{"formula": "barium yttrium tantalate", "sg": "I4/m", "case": "Mg at the Y position (Mg_Y), at the defect's most favorable μ limit", "xc": "r2SCAN with HSE06 band edges", "defect formation energy with E_F halfway between the VBM and CBM [eV]": -0.43}
{"formula": "Cu2HgO4", "sg": "I41/a", "case": "Gd on Hg's site, in equilibrium with the phases into which the crystal would decompose", "xc": "r2SCAN with HSE06 band edges", "remark": "further charges may be stable", "defect formation energy with E_F halfway between the VBM and CBM [eV]": -0.61}
{"formula": "Ag3NO3Se", "sg": "R3c", "case": "F at the O position (F_O), host decomposition products as atomic reservoirs", "xc": "r2SCAN with HSE06 band edges", "remark": "further charges may be stable", "defect formation energy with E_F halfway between the VBM and CBM [eV]": 0.78}
{"formula": "In4O12Sn3", "sg": "P1", "case": "interstitial In (In_i), at the defect's most favorable μ limit", "xc": "r2SCAN with HSE06 band edges", "remark": "further charges may be stable", "defect formation energy with E_F halfway between the VBM and CBM [eV]": -0.64}
{"formula": "Ba4N4Ti", "sg": "P-1", "case": "H interstitial (H_i), host decomposition products as atomic reservoirs", "xc": "r2SCAN with HSE06 band edges", "defect formation energy with E_F halfway between the VBM and CBM [eV]": 0.22}
{"formula": "KLi4NbO5", "sg": "P-1", "case": "Ba at the K position (Ba_K), at the defect's most favorable μ limit", "xc": "r2SCAN with HSE06 band edges", "remark": "further charges may be stable", "defect formation energy with E_F halfway between the VBM and CBM [eV]": -0.67}
{"formula": "In2TiO5", "sg": "Pnma", "case": "Nb on Ti's site, in the growth that favours it most", "xc": "r2SCAN with HSE06 band edges", "remark": "further charges may be stable", "defect formation energy with E_F halfway between the VBM and CBM [eV]": -1.26}
{"formula": "Ba2LiN4Re", "sg": "P21/m", "case": "missing N atom (V_N), Wyck. 2e, frac. coords 0.37 0.25 0.03, defect's lowest-energy growth limit", "xc": "r2SCAN with HSE06 band edges", "remark": "further charges may be stable", "defect formation energy with E_F halfway between the VBM and CBM [eV]": -0.69}
{"formula": "Ba2NdO6Sb", "sg": "R-3", "case": "W at the Sb position (W_Sb), at the defect's most favorable μ limit", "xc": "r2SCAN with HSE06 band edges", "remark": "further charges may be stable", "defect formation energy with E_F halfway between the VBM and CBM [eV]": -0.32}
{"formula": "clinopyroxene ZnSiO3", "sg": "C2/c", "case": "interstitial Zn, in the growth that favours it most", "xc": "r2SCAN with HSE06 band edges", "remark": "further charges may be stable", "defect formation energy with E_F halfway between the VBM and CBM [eV]": 0.63}
{"formula": "AgBiCr2O8", "sg": "I-4", "case": "interstitial Cr (Cr_i), host decomposition products as atomic reservoirs", "xc": "r2SCAN with HSE06 band edges", "remark": "further charges may be stable; By its imaginary polar vibration the perfect crystal would distort at 0 K, and these numbers are for the undistorted form", "defect formation energy with E_F halfway between the VBM and CBM [eV]": 0.80}
{"formula": "BaMgO2", "sg": "Cmcm", "case": "La at the Ba position (La_Ba), at the defect's most favorable μ limit", "xc": "r2SCAN with HSE06 band edges", "remark": "further charges may be stable", "defect formation energy with E_F halfway between the VBM and CBM [eV]": -0.74}